{"compound": "NaLaNb2O7", "space_group": "I-4m2", "method": "r²SCAN + SOC", "valence-band spin-splitting energy [meV]": 0.00, "conduction-band spin splitting [meV]": 0.00}